First-principles data

PBEsol on HSE06 geometries predicts that a vacancy of N in wurtzite GaN in P63mc (charge 0, spin 1/2, about Cs symmetry, nucleus: Ga with 4 N at 1.94 to 1.95 Å, 3.2 Å from the atom with the most spin) has an e²qQ/h for ⁶⁹Ga of 3.07 MHz and a net spin within the atom's Voronoi cell of 0.011 electrons.